Calculated properties

compound  space group  case  functional  calculated maximum gap around the Fermi energy [eV]  calculated gap between the highest occupied and lowest unoccupied levels [eV]
Sb6SeTe8  Cm  neutral Te vacancy (site 4 of 5), 30-atom cell  HSE06+D3(BJ)  0.496  0.496